DFT results

Formula; Case; Functional; Remark; Result
clean copper (100) surface; ordered monolayer of the alkyne C6H10 (R-C≡CH → RCC* + ½ H2, R = butyl), 3.94 molecules per nm², 1 per cell; rev-vdW-DF2; "this kind of calculation missed its lab check; such changes were mostly too negative"; ΔWF upon coating -1.56 eV
clean tungsten (110) surface; ordered monolayer of the sulfonic acid C6H6O3S (R-SO3H → RSO3* + ½ H2, R = phenyl), 4.04 molecules per nm², 2 per cell; rev-vdW-DF2; "this kind of calculation missed its lab check; such changes were mostly too negative"; ΔWF upon coating -3.14 eV
bare α-Al2O3(0001); ordered monolayer of the phosphonic acid C11H25O3P (R-PO(OH)2 → RPO3H* + H*, R = undecyl, H* on a surface anion), 2.56 molecules per nm², 1 per cell; optB88-vdW on rev-vdW-DF2 geometries; "this kind of calculation missed its lab check; such changes were mostly too negative; protons moved, so the layer isn't quite the equation's product; includes a rearrangement of the surface"; coating-induced vacuum level shift without band bending -0.36 eV
clean molybdenum (110) surface; ordered monolayer of the thiol C6H5F9S (R-SH → RS* + ½ H2, R = 1H,1H,2H,2H-perfluorohexyl), 2.38 molecules per nm², 1 per cell; rev-vdW-DF2; "this kind of calculation missed its lab check; such changes were mostly too negative"; ΔWF upon coating -0.79 eV
bare monoclinic HfO2(-111); ordered monolayer of the carboxylic acid C3H6O2 (R-COOH → RCOO* + H*, R = ethyl, H* on a surface anion), 4.58 molecules per nm², 2 per cell; optB88-vdW on rev-vdW-DF2 geometries; "this kind of calculation missed its lab check; such changes were mostly too negative"; coating-induced vacuum level shift without band bending -1.53 eV